Calculated properties

With GGA-PBEsol, we obtain for Ni₃AgCuIn (space group P6̄m2) (at p = 5 GPa) a change in volume of -2.917 %. Calculations on ScAgO3 (space group P63cm) (at 8 GPa) with GGA-PBE yield a change in volume of -4.768 %. With GGA-PBE, we obtain for Pb₂BiTaO₆ (space group P4/mmm) (at p = 6 GPa) a change in volume of -4.907 %. Calculations on GdCoAgB2 (space group I-4m2) (at 4 GPa) with GGA-PBEsol yield a change in volume of -2.297 %. With PBE+D3(BJ), we obtain for PbZnSiS4 (space group R3m) (at 4.5 GPa) a change in volume of -10.29 %. Calculations on GeBiInTe4 (space group I-4m2) (at 8 GPa) with GGA-PBE yield a change in volume of -14.03 %. With GGA-PBEsol, we obtain for V₂Ir₃Cu₃ (space group P4̄m2) (at p = 20 GPa) a change in volume of -6.551 %. Calculations on CuAlI₃Br (space group Cm) (at p = 1.5 GPa) with PBE+D3(BJ) yield a change in volume of -6.301 %.